Computed values

With r²SCAN, we obtain for eta-Zr4Ru2N a Zr 4d orbital occupancy per atom of 2.8, a centroid of the occupied Zr 4d PDOS (E_F = 0) of -2.46 eV, a Ru 4d orbital occupancy per atom of 7.3, a centroid of the occupied Ru 4d PDOS (E_F = 0) of -2.45 eV, a N 2p orbital occupancy per atom of 4.1 and a centroid of the occupied N 2p PDOS (E_F = 0) of -4.70 eV.